First-principles data

Q: What does DFT-PBEsol give for the neutral La vacancy in LaCu2Al3 [P6/mmm, No. 191] (72-atom supercell, referenced to the pure elements) (remark: doubtful)?
A: The defect formation energy is 4.23 eV.

Q: What does PET-OMat-S (machine-learned potential) give for the neutral In vacancy (site 1 of 3) in ordered In0.375Ga0.625N [Pm, No. 6] (32-atom supercell, referenced to the pure elements)?
A: The defect formation energy is 5.48 eV.

Task: estimate the WC result for a neutral Tl vacancy (4-fold site) in Tl2CO3 [C2/m] (36-atom cell, from the pure elements) (remark: doubtful: it includes the strain energy of another functional's geometry).
Answer: defect formation energy 2.37 eV

Q: What does DFT-HSE06 give for a neutral Ti vacancy (site 1 of 2) in SrCaTi2N4 [P4mm] (32-atom cell, from the pure elements) (remark: doubtful: it includes the strain energy of another functional's geometry)?
A: The defect formation energy is 12.19 eV.

Q: What does DFT-HSE06 give for the neutral Cu vacancy in IrCuB [Fdd2, No. 43] (24-atom supercell, referenced to the pure elements) (remark: doubtful: it includes the strain energy of another functional's geometry)?
A: The defect formation energy is 0.88 eV.

Q: What does DFT-PBEsol give for neutral antisite Pd on the Ti sublattice (site 2 of 3) in Ti5Pd3 [P4/mmm, No. 123] (titanium-rich, 32 atoms/cell)?
A: The defect formation energy is 1.38 eV.

Task: estimate the DFT-PBEsol result for the neutral Pd vacancy in ScPdNi2 [P4/mmm, No. 123] (32-atom supercell, referenced to the pure elements).
Answer: defect formation energy 2.30 eV

Q: What does MACE-MPA-0 (machine-learned potential) give for the neutral Sb vacancy (site 1 of 3) in Sr2PtNi3Sb4 [P-4m2, No. 115] (30-atom supercell, referenced to the pure elements)?
A: The defect formation energy is 1.52 eV.

Task: estimate the PBEsol+D3(BJ) result for the neutral Ag vacancy in Ag2ZnSnS2Te2 [Fmm2, No. 42] (32-atom supercell, referenced to the pure elements) (remark: doubtful: it includes the strain energy of another functional's geometry).
Answer: defect formation energy 0.09 eV

Task: estimate the DFT-r2SCAN result for neutral antisite Cu on the Ni sublattice (site 2 of 3) in Ni5Cu3 [R-3m, No. 166] (nickel-rich, 32 atoms/cell).
Answer: defect formation energy -0.23 eV

Q: What does DFT-r2SCAN give for a neutral Ti vacancy in TiMnFe2Ir2Al2 [P-4m2] (32-atom cell, from the pure elements) (remark: doubtful)?
A: The defect formation energy is 3.19 eV.

Task: estimate the DFT-PBEsol result for neutral antisite Zn on the Cd sublattice in MgCdZn4S6 [R3m, No. 160] (48-atom supercell, referenced to the pure elements).
Answer: defect formation energy -0.51 eV

Q: What does DFT-HSE06 give for the neutral Ni vacancy in CrNi3 [P63/mmc, No. 194] (nickel-rich, 24 atoms/cell) (remark: doubtful: it includes the strain energy of another functional's geometry)?
A: The defect formation energy is 0.70 eV.

Task: estimate the DFT-PBEsol result for the neutral Co vacancy (site 4 of 7) in Ir5Co7 [Pmm2, No. 25] (iridium-rich, 48 atoms/cell).
Answer: defect formation energy 2.11 eV

Task: estimate the DFT-PBEsol result for the neutral S vacancy in Zr3N2S [P63/mmc, No. 194] (48-atom supercell, referenced to the pure elements).
Answer: defect formation energy 4.00 eV

Task: estimate the OFR2 result for neutral antisite Ti on the In sublattice in Ti4InSnC2 [P-6m2, No. 187] (32-atom supercell, referenced to the pure elements) (remark: doubtful: it includes the strain energy of another functional's geometry).
Answer: defect formation energy 1.35 eV

Task: estimate the DFT-HSE06 result for the neutral O vacancy (site 1 of 3) in a sheet of As2O3 (oxygen-rich, 20 atoms/cell).
Answer: defect formation energy 2.97 eV

Q: What does optB86b-vdW give for the neutral Ag vacancy in TaCo4Ag [F-43m, No. 216] (24-atom supercell, referenced to the pure elements) (remark: doubtful: it includes the strain energy of another functional's geometry)?
A: The defect formation energy is 1.99 eV.

Task: estimate the DFT-HSE06 result for the neutral Se vacancy (site 5 of 6) in a sheet of TiSnSSe3 (36-atom supercell, referenced to the pure elements) (remark: doubtful: it includes the strain energy of another functional's geometry).
Answer: defect formation energy 0.54 eV

Q: What does DFT-r2SCAN give for a neutral Rh-on-Ga antisite in Mg3RhPd2Ga3 [P-62m] (27-atom cell, from the pure elements)?
A: The defect formation energy is 0.82 eV.

Task: estimate the DFT-PBEsol result for a neutral B interstitial in Fe2Pt3Ni3 [Pmmm, No. 47] (32-atom supercell, referenced to the pure elements).
Answer: defect formation energy 0.50 eV

Q: What does DFT-r2SCAN give for neutral antisite Y on the Mg sublattice (next to 4 Mg and 4 Y) in Mg2YAg [F-43m, No. 216] (32-atom supercell, referenced to the pure elements)?
A: The defect formation energy is 0.96 eV.

Task: estimate the DFT-HSE06 result for a neutral C interstitial in WNi2 [P6/mmm, No. 191] (nickel-rich, 36 atoms/cell) (remark: doubtful: it includes the strain energy of another functional's geometry).
Answer: defect formation energy 0.03 eV

Q: What does MACE-MPA-0 (machine-learned potential) give for a neutral Al vacancy (site 2 of 4) in ScHf3Al8 [P3m1] (36-atom cell, from the pure elements)?
A: The defect formation energy is 1.66 eV.

Q: What does vdW-DF2 give for neutral antisite Cu on the Li sublattice in LiSr2CuO4 [P4/mmm, No. 123] (32-atom supercell, referenced to the pure elements)?
A: The defect formation energy is 1.97 eV.

Task: estimate the DFT-PBEsol result for a neutral Yb vacancy in Yb4As3 [I-43d] (28-atom cell, As-rich).
Answer: defect formation energy 1.88 eV

Task: estimate the DFT-PBEsol result for a neutral B interstitial in gamma-Ni (27-atom supercell, referenced to the pure elements).
Answer: defect formation energy 0.34 eV

Q: What does DFT-PBEsol give for a neutral O interstitial in ordered Zr1.5Ti0.5NbN3 [P1, No. 1] (24-atom supercell, referenced to the pure elements)?
A: The defect formation energy is 0.37 eV.

Task: estimate the DFT-PBEsol result for neutral antisite Si on the Sc sublattice in V-phase Sc2AlSi2 (30-atom supercell, referenced to the pure elements).
Answer: defect formation energy 3.52 eV

Task: estimate the r²SCAN+rVV10+SOC result for a neutral N interstitial in YAg2Si2 [I4/mmm, No. 139] (25-atom supercell, referenced to the pure elements) (remark: doubtful: it includes the strain energy of another functional's geometry).
Answer: defect formation energy 0.47 eV

Q: What does r²SCAN+D3(BJ)-ATM give for the neutral Ge vacancy (site 7 of 7) in ordered Sn0.4375Ge0.4375Si0.125 [P3m1, No. 156] (48-atom supercell, referenced to the pure elements) (remark: doubtful)?
A: The defect formation energy is 1.65 eV.

Task: estimate the DFT-PBEsol result for neutral antisite Ge on the Al sublattice (site 1 of 3) in Al5Ge [Cmmm, No. 65] (aluminum-rich, 36 atoms/cell).
Answer: defect formation energy -0.01 eV